Calculations on the band of the O-H stretch of OH bonded to Si (one mode per cell) at the reacting site after the step O-HfI3* + NH3 → O-HfI2(NH2)* + HI (earlier: HfI4 binds at O-H and loses I as HI) on α-cristobalite SiO$_{2}$(101) slab bearing 4.9 single silanols (≡Si-OH) per square nanometer of surface (cell area 1.6 nm²) with DFT-PBEsol (remark: not checked against measurements; another conformer than in r2SCAN+rVV10; the product may have lower forms; rough, from few k-points) yield an infrared intensity per cell, sum of the two in-plane polarizations of 370 km/mol.